orthorhombic MgHg2Se2S (space group Cmc21, orthorhombic)
functional: r²SCAN+rVV10
electron effective mass m_n* (density of states): 0.11 m0
CB effective density of states at 300 K: 8.6e+17 cm^-3
energy of the next conduction band above the lowest one: 1.22 eV
hole effective mass m_h*: 0.85 m0
m_h* (DOS): 1.1 m0
valence-band effective DOS at 300 K: 2.7e+19 cm^-3

triclinic MgGaAlTe3Se (space group P1, triclinic)
functional: r²SCAN+rVV10
electron effective mass m_n* (density of states): 0.39 m0
CB effective density of states at 300 K: 6.2e+18 cm^-3
energy of the next conduction band above the lowest one: 0.71 eV
hole effective mass m_h*: 0.91 m0
m_h* (DOS): 3.4 m0
valence-band effective DOS at 300 K: 1.6e+20 cm^-3

LiP (space group P21/c)
functional: DFT-r2SCAN
electron effective mass m_n* (density of states): 0.61 m0
CB effective density of states at 300 K: 1.2e+19 cm^-3
energy of the next conduction band above the lowest one: 0.18 eV
hole effective mass m_h*: 0.59 m0
m_h* (DOS): 1.7 m0
valence-band effective DOS at 300 K: 5.4e+19 cm^-3

tetragonal Cs3CoF5 (space group I4/mcm, tetragonal)
functional: r²SCAN+U
electron effective mass m_n* (density of states): 7.6 m0
CB effective density of states at 300 K: 5.2e+20 cm^-3
separation between the lowest conduction band and the next one of the same spin: 0.00 eV
spin splitting between the conduction band edges: 0.02 eV
m_h* (DOS): 21 m0
valence-band effective DOS at 300 K: 2.5e+21 cm^-3

LiCuGa2Te4 (space group I-4)
functional: r²SCAN+rVV10
electron effective mass m_n* (density of states): 0.44 m0
CB effective density of states at 300 K: 7.4e+18 cm^-3
energy of the next conduction band above the lowest one: 0.35 eV
hole effective mass m_h*: 0.57 m0
m_h* (DOS): 0.70 m0
valence-band effective DOS at 300 K: 1.5e+19 cm^-3

tetragonal Cu2MgGeTe4 (space group I-42m, tetragonal)
functional: r²SCAN+rVV10
electron effective mass m_n* (density of states): 0.50 m0
CB effective density of states at 300 K: 8.9e+18 cm^-3
energy of the next conduction band above the lowest one: 1.13 eV
hole effective mass m_h*: 0.51 m0
m_h* (DOS): 1.2 m0
valence-band effective DOS at 300 K: 3.2e+19 cm^-3

monoclinic Cs2NaZrI6 (space group C2/m, monoclinic)
functional: r²SCAN+rVV10
electron effective mass m_n* (density of states): 3.7 m0
CB effective density of states at 300 K: 1.8e+20 cm^-3
separation between the lowest conduction band and the next one of the same spin: 0.02 eV
hole effective mass m_h*: 2.9 m0
m_h* (DOS): 2.7 m0
valence-band effective DOS at 300 K: 1.1e+20 cm^-3

KSe2Br4 (space group P1)
functional: r²SCAN+rVV10
electron effective mass m_n* (density of states): 4.4 m0
CB effective density of states at 300 K: 2.3e+20 cm^-3
energy of the next conduction band above the lowest one: 0.16 eV
hole effective mass m_h*: 7.5 m0
m_h* (DOS): 7.2 m0
valence-band effective DOS at 300 K: 4.8e+20 cm^-3

orthorhombic RbSrCl3 (space group Pnma, orthorhombic)
functional: r²SCAN+rVV10
electron effective mass m_n* (density of states): 0.42 m0
CB effective density of states at 300 K: 6.9e+18 cm^-3
energy of the next conduction band above the lowest one: 0.86 eV
hole effective mass m_h*: 14 m0
m_h* (DOS): 12 m0
valence-band effective DOS at 300 K: 1.1e+21 cm^-3

ZrO(SeO4) (space group C2/c)
functional: DFT-r2SCAN
electron effective mass m_n* (density of states): 1.0 m0
CB effective density of states at 300 K: 2.7e+19 cm^-3
energy of the next conduction band above the lowest one: 1.06 eV
hole effective mass m_h*: 0.67 m0
m_h* (DOS): 9.0 m0
valence-band effective DOS at 300 K: 6.8e+20 cm^-3

monoclinic LiBaBO3 (space group P21/c, monoclinic)
functional: DFT-r2SCAN
electron effective mass m_n* (density of states): 0.92 m0
CB effective density of states at 300 K: 2.2e+19 cm^-3
energy of the next conduction band above the lowest one: 0.55 eV
hole effective mass m_h*: 3.2 m0
m_h* (DOS): 5.4 m0
valence-band effective DOS at 300 K: 3.1e+20 cm^-3

BiZnF5 (space group C2/c)
functional: DFT-r2SCAN
electron effective mass m_n* (density of states): 1.2 m0
CB effective density of states at 300 K: 3.3e+19 cm^-3
energy of the next conduction band above the lowest one: 0.85 eV
hole effective mass m_h*: 1.3 m0
m_h* (DOS): 4.6 m0
valence-band effective DOS at 300 K: 2.5e+20 cm^-3

RbNaMnCl4 (space group P21/m)
functional: r²SCAN+U+rVV10
electron effective mass m_n* (density of states): 0.52 m0
CB effective density of states at 300 K: 9.4e+18 cm^-3
separation between the lowest conduction band and the next one of the same spin: 0.27 eV
hole effective mass m_h*: 2.3 m0
m_h* (DOS): 7.7 m0
valence-band effective DOS at 300 K: 5.3e+20 cm^-3

monoclinic CaZrSi6O15·2H2O (space group C2/m, monoclinic)
functional: DFT-r2SCAN
electron effective mass m_n* (density of states): 2.1 m0
CB effective density of states at 300 K: 7.4e+19 cm^-3
energy of the next conduction band above the lowest one: 0.07 eV
hole effective mass m_h*: 8.2 m0
m_h* (DOS): 9.7 m0
valence-band effective DOS at 300 K: 7.6e+20 cm^-3

monoclinic CsRb3Cd2Pb2 (space group Pm, monoclinic)
functional: DFT-r2SCAN
electron effective mass m_n* (density of states): 0.44 m0
CB effective density of states at 300 K: 7.4e+18 cm^-3
energy of the next conduction band above the lowest one: 0.21 eV
hole effective mass m_h*: 1.5 m0
m_h* (DOS): 2.3 m0
valence-band effective DOS at 300 K: 8.8e+19 cm^-3

tetragonal silver hexafluorotantalate (AgTaF6) (space group P42/mcm, tetragonal)
functional: DFT-r2SCAN
electron effective mass m_n* (density of states): 1.1 m0
CB effective density of states at 300 K: 2.7e+19 cm^-3
energy of the next conduction band above the lowest one: 0.08 eV
hole effective mass m_h*: 6.8 m0
m_h* (DOS): 8.3 m0
valence-band effective DOS at 300 K: 6e+20 cm^-3

cubic Fr2NaUCl6 (space group Fm-3m, cubic)
functional: r²SCAN+U
electron effective mass m_n* (density of states): 0.37 m0
CB effective density of states at 300 K: 5.7e+18 cm^-3
separation between the lowest conduction band and the next one of the same spin: 0.04 eV
spin splitting between the conduction band edges: 0.05 eV
m_h* (DOS): 24 m0
valence-band effective DOS at 300 K: 3e+21 cm^-3

cubic Ba2NiPuO6 (space group Fm-3m, cubic)
functional: r²SCAN+U
electron effective mass m_n* (density of states): 15 m0
CB effective density of states at 300 K: 1.5e+21 cm^-3
separation between the lowest conduction band and the next one of the same spin: 0.00 eV
spin splitting between the conduction band edges: 0.71 eV
hole effective mass m_h*: 2.9 m0
m_h* (DOS): 1.7 m0

orthorhombic Na5BiTe4 (space group Immm, orthorhombic)
functional: r²SCAN+rVV10
electron effective mass m_n* (density of states): 0.89 m0
CB effective density of states at 300 K: 2.1e+19 cm^-3
energy of the next conduction band above the lowest one: 0.81 eV
hole effective mass m_h*: 0.40 m0
m_h* (DOS): 1.6 m0
valence-band effective DOS at 300 K: 5e+19 cm^-3

triclinic C16H7CuN9 (space group P-1, triclinic)
functional: r²SCAN+rVV10
electron effective mass m_n* (density of states): 17 m0
CB effective density of states at 300 K: 1.7e+21 cm^-3
separation between the lowest conduction band and the next one of the same spin: 0.00 eV
spin splitting between the conduction band edges: 1.24 eV
hole effective mass m_h*: 7.5 m0
m_h* (DOS): 4.5 m0

orthorhombic potassium metagallate (KGaO2) (space group Pbca, orthorhombic)
functional: DFT-r2SCAN
electron effective mass m_n* (density of states): 0.39 m0
CB effective density of states at 300 K: 6.2e+18 cm^-3
energy of the next conduction band above the lowest one: 0.64 eV
hole effective mass m_h*: 9.5 m0
m_h* (DOS): 13 m0
valence-band effective DOS at 300 K: 1.2e+21 cm^-3

CrH2P3O10 (space group P21/c)
functional: r²SCAN+U
electron effective mass m_n* (density of states): 12 m0
CB effective density of states at 300 K: 1e+21 cm^-3
separation between the lowest conduction band and the next one of the same spin: 0.00 eV
spin splitting between the conduction band edges: 0.86 eV
hole effective mass m_h*: 14 m0
m_h* (DOS): 8.6 m0

orthorhombic CsK2CdCl5 (space group Immm, orthorhombic)
functional: r²SCAN+rVV10
electron effective mass m_n* (density of states): 0.55 m0
CB effective density of states at 300 K: 1e+19 cm^-3
energy of the next conduction band above the lowest one: 1.64 eV
hole effective mass m_h*: 2.0 m0
m_h* (DOS): 9.5 m0
valence-band effective DOS at 300 K: 7.4e+20 cm^-3

rhombohedral Li4Ce3YSe8 (space group R-3m, rhombohedral)
functional: DFT-r2SCAN
electron effective mass m_n* (density of states): 0.50 m0
CB effective density of states at 300 K: 9e+18 cm^-3
separation between the lowest conduction band and the next one of the same spin: 0.04 eV
spin splitting between the conduction band edges: 0.15 eV
m_h* (DOS): 24 m0
valence-band effective DOS at 300 K: 2.9e+21 cm^-3

monoclinic HoScO2Se (space group P21/m, monoclinic)
functional: DFT-r2SCAN
electron effective mass m_n* (density of states): 1.3 m0
CB effective density of states at 300 K: 3.8e+19 cm^-3
energy of the next conduction band above the lowest one: 0.00 eV
hole effective mass m_h*: 0.76 m0
m_h* (DOS): 2.0 m0
valence-band effective DOS at 300 K: 7e+19 cm^-3

trigonal Ca3P2S8 (space group P-3m1, trigonal)
functional: DFT-r2SCAN
electron effective mass m_n* (density of states): 0.87 m0
CB effective density of states at 300 K: 2e+19 cm^-3
energy of the next conduction band above the lowest one: 0.46 eV
hole effective mass m_h*: 0.75 m0
m_h* (DOS): 1.5 m0
valence-band effective DOS at 300 K: 4.7e+19 cm^-3

monoclinic Cs4CuAuAs2 (space group C2/m, monoclinic)
functional: r²SCAN+rVV10
electron effective mass m_n* (density of states): 0.66 m0
CB effective density of states at 300 K: 1.4e+19 cm^-3
energy of the next conduction band above the lowest one: 0.88 eV
hole effective mass m_h*: 1.5 m0
m_h* (DOS): 1.5 m0
valence-band effective DOS at 300 K: 4.4e+19 cm^-3

rhombohedral Bi2Se2S (space group R-3m, rhombohedral)
functional: r²SCAN+rVV10
electron effective mass m_n* (density of states): 0.19 m0
CB effective density of states at 300 K: 2.2e+18 cm^-3
energy of the next conduction band above the lowest one: 1.09 eV
hole effective mass m_h*: 0.35 m0
m_h* (DOS): 0.32 m0
valence-band effective DOS at 300 K: 4.6e+18 cm^-3

monoclinic Tl3BiPu2Se6 (space group C2/m, monoclinic)
functional: r²SCAN+rVV10
electron effective mass m_n* (density of states): 7.7 m0
CB effective density of states at 300 K: 5.3e+20 cm^-3
separation between the lowest conduction band and the next one of the same spin: 0.02 eV
hole effective mass m_h*: 6.3 m0
m_h* (DOS): 4.3 m0
valence-band effective DOS at 300 K: 2.2e+20 cm^-3

orthorhombic Na4LiVCl8 (space group Cmmm, orthorhombic)
functional: r²SCAN+U
electron effective mass m_n* (density of states): 11 m0
CB effective density of states at 300 K: 8.8e+20 cm^-3
separation between the lowest conduction band and the next one of the same spin: 1.07 eV
spin splitting between the conduction band edges: 1.21 eV
hole effective mass m_h*: 9.8 m0
m_h* (DOS): 8.4 m0

Cs3Na2PuCl9 (space group P-3m1)
functional: r²SCAN+rVV10
electron effective mass m_n* (density of states): 8.2 m0
CB effective density of states at 300 K: 5.9e+20 cm^-3
separation between the lowest conduction band and the next one of the same spin: 0.21 eV
spin splitting between the conduction band edges: 1.08 eV
hole effective mass m_h*: 3.8 m0
m_h* (DOS): 8.7 m0

monoclinic Mn5CrO8 (space group C2/m, monoclinic)
functional: r²SCAN+U
electron effective mass m_n* (density of states): 2.4 m0
CB effective density of states at 300 K: 9.1e+19 cm^-3
separation between the lowest conduction band and the next one of the same spin: 0.03 eV
hole effective mass m_h*: 5.9 m0
m_h* (DOS): 5.0 m0
valence-band effective DOS at 300 K: 2.8e+20 cm^-3